gas-phase ion-pair formation e⁻ + PtMe2(cod) → PtMe2⁻ + cod⁺ + e⁻, cod: 1,5-cyclooctadiene by r2SCAN-D4//ωB97X-D3(BJ) (remark: not checked against measurements) -> thermochemical threshold energy at 0 K 10.02 eV
amorphous In-Ga-Zn oxide (In:Ga:Zn = 1:2:1), 13 non-hydroxyl O atoms (those within 4 Å of the defect) at interstitial H (charge +1; as a hydroxyl; nearest metals Ga at 2.4 Å, Ga at 2.4 Å, Ga at 2.7 Å, Ga at 2.8 Å and Ga at 3.2 Å) by DFT-r2SCAN (remark: not checked against measurements; a learned potential made the glass; includes a lasting rearrangement of the glass; without the cell's charged background, about 0.2 eV higher per unit of positive charge) -> mean initial-state O 1s binding-energy shift (relative to the same atoms without the defect) 0.05 eV
bare (110)-oriented molybdenum surface, Cl atom (bonded to 3 Mo of the surface) of reacted HCl (split into Cl (on Mo) and H (on Mo)), coverage 0.89 per nm² by r2SCAN ΔSCF on r2SCAN+rVV10 geometries (remark: not checked against measurements; other products may be lower) -> core-level Cl 2p3/2 binding-energy shift (relative to Cl bonded to H in gaseous HCl, after adding the adsorbate-free surface's work function) -3.38 eV, initial-state part of the Cl 2p3/2 shift (relative to Cl bonded to H in gaseous HCl, after adding the adsorbate-free surface's work function) 0.97 eV, final-state (screening) part of the Cl 2p3/2 shift (relative to Cl bonded to H in gaseous HCl, after adding the adsorbate-free surface's work function) -4.35 eV
splitting of the Si(OH)2-Si bond by H2O at a (100)-type edge atom of a water-solvated ten-atom silicon cage with dangling bonds saturated by hydrogen, 3 further explicit waters, in pure water, direct path with no adduct by ωB97M-V/C-PCM//B3LYP-D4 (remark: this method missed its lab check) -> Gibbs energy barrier at 25 °C (largest rise from the reactants or any minimum reached first) 75.6 kJ/mol, log10 of the Eyring rate per bond in s⁻¹ (25 °C, in pure water) -0.4
w-GaN:Gd with Gd at 16.7% of cation sites, (0001) film at 0% biaxial strain, one quasi-random Ga40Gd8N48 cell by DFT-r2SCAN (remark: not checked against measurements) -> longitudinal sound speed along c at open circuit 6.73 km/s
(101) face of α-cristobalite (SiO2) bearing 4.9 single silanols (≡Si–OH) per square nanometre, reaction O-SiI3* + H → O-SiI2* + HI (ligand's removal by a hydrogen atom; following O-H* + SiI4 → O-SiI3* + HI; the grafted Si is bonded to one O of the surface), 1.63 nm² cell by r2SCAN+rVV10 -> highest occupied level of the slab (before the step, relative to vacuum) -6.91 eV, lowest unoccupied level of the slab (before the step, relative to vacuum) -2.83 eV, highest occupied level of the slab (after the step, with any gaseous product gone, relative to vacuum) -5.96 eV, lowest unoccupied level of the slab (after the step, with any gaseous product gone, relative to vacuum) -4.03 eV
Ga vacancy (V_Ga) near the heterojunction of pseudomorphic Al0.5Ga0.5N with GaN(0001), 6.0 Å into the Al0.5Ga0.5N from interface 2, the N face, (000-1), of GaN against Al0.5Ga0.5N, at a site bonded to 4 N by TASK (remark: one site in one model; the defect moves or rebonds away from this site; includes a wider rearrangement of the stack; not converged with the cell's size; the same calculation in HSE06 missed its lab check) -> effective correlation energy U (charge +3) 0.99 eV
Si0.5Ge0.5(100)-(2×1) with the dangling bond of every dimer atom saturated by one H, Al atom (bonded to H and 3 Cl) of intact adsorbed AlCl3, coverage 0.82 per nm² by PBEsol ΔSCF on r2SCAN+rVV10 geometries (remark: not checked against measurements; one random arrangement of the alloy) -> core-level Al 2p3/2 binding-energy shift (relative to Al bonded to 3 Cl in gaseous AlCl3) -3.05 eV
sixth transition state in the aqueous cleavage of the Si-O bond of Si(NH2)2(OH)-OSiH3 (a cluster model of silicon oxynitride) by acid hydrolysis with H3O⁺, 3 further explicit waters, etchant at 1 mol/L, associative path; at this point: Si-O breaks by ωB97M-V/SMD//B3LYP-D4 -> Si-O Wiberg bond order (bond to the leaving group) 0.16, intrinsic atomic orbital charge on the central Si 1.83 e, intrinsic atomic orbital charge on the leaving O -0.88 e
the aqueous cleavage of the Ge-O bond of GeF3-OGe(OH)3 (a cluster model of GeO2) by H2O2 (keeping its O-O bond), 3 further explicit waters, etchant at 1 mol/L, associative path by PBE0-D3(BJ)/SMD//B3LYP-D4 (remark: this method missed its lab check) -> Gibbs energy barrier at 25 °C (largest rise from the reactants or any minimum reached first) 38.0 kJ/mol, log10 of the Eyring rate per bond in s⁻¹ (25 °C, 1 mol/L of etchant) 6.1
Ca-substituted polar orthorhombic ZrO2 with Ca on 3.12% of cation sites and 1.56% of the O sites vacant to compensate it, clamped to the polar phase's (111) plane at +1% biaxial strain, in its own lowest orientation, one quasi-random Zr31CaO63 cell by DFT-r2SCAN (remark: not checked against measurements) -> calculated band gap (counting any defect levels) 3.95 eV
the aqueous cleavage of the Si-Cl bond of Si(SiH3)3-Cl (a cluster model of silicon after a halogen's etch) by HF2⁻, 3 further explicit waters, etchant at 1 mol/L, an alternative to the lowest path found, associative path by PBE0-D3(BJ)/SMD//B3LYP-D4 (remark: this method missed its lab check; rough, as a constrained structure stands in for a saddle) -> Gibbs energy barrier at 25 °C (largest rise from the reactants or any minimum reached first) 77.8 kJ/mol
rock-salt ScS in Fm-3m, r2SCAN structure by DFT-PBEsol -> ballistic conductance per area (across the (001) plane) 0.795 ×10¹⁵ S/m², ballistic conductance per area (across the (110) plane) 0.880 ×10¹⁵ S/m², ballistic conductance per area (across the (111) plane) 0.918 ×10¹⁵ S/m²
the reaction Al(CH3CH(CH2)CH3)3I* + TiI3* → Al(CH3CH(CH2)CH3)2I* + Ti(CH3CH(CH2)CH3)I3* on Al-terminated γ-TiAl(110) by r2SCAN+rVV10//rev-vdW-DF2 (remark: the same calculation in rev-vdW-DF2 missed its lab check; the energy of spin polarization is rev-vdW-DF2's; the slab's lower magnetic state isn't used) -> activation barrier from the separately adsorbed reactants 1.19 eV
SrAg2 in Imma, r2SCAN structure, axes a < b < c by HSE06 + Boltzmann transport with a constant mean free path (remark: the same calculation in r2SCAN missed its lab check) -> apparent carrier density from the size of the mean Hall coefficient at 295 K 1.77 ×10²² cm⁻³, Hall mobility at 295 K per nm of mean free path 1.95 cm²/(V s)
gaseous Si(NCO)3⁺, singlet, cation of: tris(isocyanato)silicon by ωB97X-D3(BJ) -> zero-point energy 1.202 eV
the reaction Si2H6* → SiH3SiH2* + H* on Cu(111) by RPBE//rev-vdW-DF2 (remark: an adsorbate has partly split; it probably has a faster way to split) -> activation barrier from the adsorbed reactant 0.16 eV
SiCl3F(ads) on the mixed Mo–Si termination of tetragonal MoSi2(110) by rev-vdW-DF2 (remark: this method missed its lab check on binding energies) -> harmonic free energy of adsorption at 10 Pa (200 °C) -0.54 eV, harmonic free energy of adsorption at 10 Pa (300 °C) -0.29 eV, harmonic free energy of adsorption at 10 Pa (400 °C) -0.05 eV
amorphous Ga2O3, O atom (neighbours Ga at 1.83 Å (which has 4 O), Ga at 1.93 Å (4 O), Ga at 2.02 Å (5 O); 2.38 Å from the defect) at an O vacancy (charge 0; the missing O was bonded to 4 Ga; nearest metals Ga at 1.4 Å, Ga at 2.0 Å, Ga at 2.1 Å, Ga at 2.2 Å and Ga at 3.4 Å) by DFT-r2SCAN (remark: not checked against measurements; a learned potential made the glass; with the core hole its sign may differ) -> initial-state O 1s binding-energy shift (relative to its element's mean in the defect-free film) 0.36 eV, initial-state O 1s binding-energy shift (relative to the same atom without the defect) 0.52 eV
NH2/NH-terminated amorphous Si3N4 (4.3 NH2/nm², 4.3 NH/nm²), reaction N-H* + MoCl5 → N-MoCl4* + HCl at a full inhibitor layer of butanoic acid (bound by nPrCOOH + NH2* → C4H7O2* + NH3; 4.3 per nm²), less one molecule per cell,, 1.16 nm² cell by r2SCAN+rVV10 (remark: not checked against measurements; from a constrained structure, not a true saddle; its edge-sharing tetrahedra may be unusually reactive; one patch of a glass that a learned potential made; the slab has a lower form; the true top may be higher) -> transition-state energy (relative to the separated reactants) 0.28 eV, activation barrier (from the adsorbed state) 1.29 eV, shift of the transition-state energy by the inhibitor (inhibited less uninhibited surface, each at its best site) 1.28 eV
C vacancy near the SiO2-covered polar faces of 4H-SiC, 1.3 Å into the 4H-SiC from interface 1, the Si face, (0001), of 4H-SiC against SiO2, at a site bonded to 4 Si, Fermi level at the VBM of 4H-SiC, against graphite by DFT-r2SCAN (remark: one site in one model; not checked against measurements) -> formation energy (charge -1) 6.98 eV, formation energy (charge -2) 9.32 eV
tantalum nitride in P-6m2, WC-type structure, in shear on (0001) along [1-100], other stresses relaxed by DFT-PBEsol (remark: the same calculation in r2SCAN missed its lab check) -> ideal shear strength (first peak of the true stress) 28.6 GPa
perovskite SrTiO3 with 1 La for Sr and 1 Al for Ti in 4 formula units, lowest arrangement found, stress-free, space group P1, pseudocubic axes a ≤ b ≤ c by DFT-PBEsol (remark: not checked against measurements; functionals disagree on whether it's polar; omits the quantum motion that keeps real SrTiO3 non-polar; includes local shifts around the defects) -> mean polar displacement of Ti along a 0.002 Å, mean polar displacement of Ti along b 0.021 Å, mean polar displacement of Ti along c 0.004 Å
CrB-type ZrAl in Cmcm, r2SCAN structure, axes a < c < b by r2SCAN with spin–orbit coupling + Boltzmann transport with a constant relaxation time (remark: the same calculation in r2SCAN missed its lab check on Hall coefficients for a constant mean free path; so anisotropic that a polycrystal's value can lie far from the mean) -> ordinary weak-field Hall coefficient at 295 K (negative if electron-like) (field along a) 11.6 ×10⁻¹⁰ m³/C, ordinary weak-field Hall coefficient at 295 K (negative if electron-like) (field along b) 0.543 ×10⁻¹⁰ m³/C, ordinary weak-field Hall coefficient at 295 K (negative if electron-like) (field along c) 0.736 ×10⁻¹⁰ m³/C, ordinary weak-field Hall coefficient at 295 K (negative if electron-like) (averaged over directions) 4.29 ×10⁻¹⁰ m³/C